First-principles data

α-NbO2 by PET-OMat (a learned potential that was trained on PBE), at its own relaxed structure and not DFT's -> formation enthalpy -2.43 eV per atom [expt.: formation enthalpy = -796.2 kJ/mol (298 K)]
SeO2 (P42/mbc) by SCAN -> calculated bandgap 3.92 eV
1T-TiSe2 (P-3m1) by r²SCAN+D3 (remark: the same as without the splitting, since it is a metal in r²SCAN+D3) -> highest Γ-point phonon frequency including LO-TO splitting 305 cm-1
rutile MnF2 (P42/mnm) by GGA-PBEsol -> lattice parameter along the a axis 4.857 Å, lattice parameter c 3.275 Å [expt.: a = 4.873 Å (rutile)]